DFT results

Task: estimate the LAK on r2SCAN geometries result for an O vacancy (charge +1; the missing O was bonded to 2 In and 1 Ga; nearest metals In at 1.8 Å, Ga at 2.0 Å, Zn at 3.0 Å, In at 3.1 Å and Ga at 3.4 Å) in InGaZnO4 (amorphous, low density, 4.75 g/cm³) (remark: not checked against measurements; a learned potential made the glass; this form is never the stable one in HSE06).
Answer: standard deviation of the whole ESR pattern from In, Ga and H hyperfine splittings 183.7 mT, standard deviation of the whole ESR pattern from In, Ga and H hyperfine splittings (without the nucleus that adds most) 29.3 mT and participation ratio of the spin (as a share of a cell of about 170 atoms) 0.050